First-principles data

Formula, Symmetry, Case, Theory, Electrons' conductivity mass on HSE06's bands [mₑ]
Mg3(BO3)2, Pnnm, carriers: electrons, a thermal average over PBEsol's bands (fitted to HSE06's), 0.452
Pb₂TeI₂, P3m1, carriers: electrons, "a thermal average over PBEsol's bands (fitted to HSE06's, with spin-orbit coupling)", 0.165
RbInO2, R-3m, carriers: electrons, a thermal average over PBEsol's bands (fitted to HSE06's), 0.309
NaNbS2, P63/mmc, carriers: electrons, a thermal average over PBEsol's bands (fitted to HSE06's), 0.602